Computed values

Compound	Space group	Case	Theory	E_f [eV atom⁻¹]
Al2O2(CO3)	P2_1/c	-	r2SCAN+rVV10	-2.59
AgCuPtS2	Cmc2_1	-	r2SCAN+rVV10	-0.20
Ba2Mg3O5	Cmcm	-	DFT-r2SCAN	-2.83
Cu2ZnSnO4	I-42m	-	r2SCAN+rVV10	-1.00
Ru3Au5	P-3m1	-	DFT-r2SCAN	0.05
Fr3KPt2BiSb3	Pm	-	r2SCAN+rVV10	-0.53
CaAu	Cmcm	-	DFT-r2SCAN	-0.85
rubidium hexafluorogermanate (Rb2GeF6)	Cc	-	DFT-r2SCAN	-2.83
Zr2MoN3	Cmcm	-	DFT-r2SCAN	-1.41
Cr2SiOSe4	C2/m	-	r2SCAN+rVV10	-1.11
RbBaNbO4	P2_1/c	-	DFT-r2SCAN	-2.88
MgGaBi	P3m1	-	r2SCAN+rVV10	0.03
InAlSn3N4	P3m1	-	r2SCAN+rVV10	-0.18
CuMgFeO3	C2/m	-	r2SCAN+U	-1.85
Sr3O2(SO4)	P-1	-	DFT-r2SCAN	-2.52
SrMnO2	Cmc2_1	-	DFT-r2SCAN	-2.39
Th2ZnIn	Fm-3m	-	DFT-r2SCAN	-0.20
Pb6Se5	C2/m	-	r2SCAN+rVV10	-0.50
Mg4In2O6(O2)	P-1	-	DFT-r2SCAN	-2.26
SrZnTe2	Pmn2_1	-	DFT-r2SCAN	-1.26
Sc3ZrN	P6_3/mmc	-	DFT-r2SCAN	-0.81
Cs4LiInSn3	Cc	-	DFT-r2SCAN	-0.38
GaSi5	P-3m1	-	DFT-r2SCAN	0.04
CaMnAs	P4/nmm	-	DFT-r2SCAN	-0.83
Fe2O2(OH)	P1	-	r2SCAN+U+rVV10	-1.44
Bi3GaSe6	Pnma	-	r2SCAN+rVV10	-0.49
Sc2ZrO5	C2/c	-	DFT-r2SCAN	-3.76
Ga2V4S7	R3m	-	DFT-r2SCAN	-1.13
Mg10NbV5O16	Cm	-	r2SCAN+U	-2.65
FePdSi	Pnma	no spin	DFT-r2SCAN	-0.16
LiMgSc5V2N8	P3m1	-	DFT-PBEsol	-1.57
Ga5Hf11O22	Pc	no spin	DFT-r2SCAN	-3.23